1. orthorhombic AlFe2Hf (Immm): PBEsol+DMFT largest screened d-shell local moment in the paramagnetic phase 0.462 Bohr magnetons, maximum short-time (τ = 0) d-shell moment 1.719 Bohr magnetons, mass enhancement m*/m 1.561
2. cubic AuNi4Ho (F-43m), Ni-site Fe (Fe_Ni), 25% Fe: optB88-vdW+U+SOC mean density of states in a window of roughly ±0.4 eV centred on E_F 0.795 states/eV per atom, net spin magnetic moment per cell 7.457 Bohr magnetons, highest spin magnetic moment among all atomic sites 3.795 Bohr magnetons, highest atom-resolved orbital moment m_L in absolute value 2.494 Bohr magnetons